With RPBE, we obtain for the (010) surface of GdTiO3 [Pnma] an adsorption energy of Cl by RPBE of -3.02 eV.
With RPBE, we obtain for the (10-10) surface of Hf2CoAl3 [P63/mmc] an adsorption energy of Cl by RPBE of -2.129 eV.